orthorhombic NiGe by DFT (r2SCAN) -> D_calc 8.21 g/cc, E_compound − E_competing phases -38 meV/atom, cohesive energy Ec 4.53 eV/atom, DOS at EF 0.28 per eV per atom